First-principles data

PET-OMAD-S (machine-learned potential) run on SnPbGe3Si3 [Pm], -1% biaxial strain in the (001) plane finished: average volume per atom = 24.4 Å³ per atom
rVV10 run on HfSnS2Se2 [Cm, no. 8] finished: average volume per atom = 25.3 Å³ per atom
DFT-LDA run on Zr4AuGaN2 [P-6m2, no. 187] finished: average volume per atom = 15.6 Å³ per atom
DFT (PBEsol) run on Zr2Si2TeSe [P4mm, no. 99] finished: average volume per atom = 19.5 Å³ per atom
r2SCAN meta-GGA run on Al2In2PAsSb2 [Cm, no. 8], -1.5% uniaxial strain along [100] finished: average volume per atom = 27.8 Å³ per atom
MEAM (force field) run on MoPt [Pmma, no. 51], -0.5% uniaxial strain along [001] finished: average volume per atom = 14.8 Å³ per atom
DFT (PBEsol) run on PbAg2SiS3Se [P1, no. 1] finished: average volume per atom = 22.1 Å³ per atom
r2SCAN+SOC run on Zn3Sc2Os [P4/mmm, no. 123] finished: average volume per atom = 16.5 Å³ per atom